Computed values

Compound	Space group	Theory	K0 [GPa]
LaYGaIn	No. 216	HSE06	57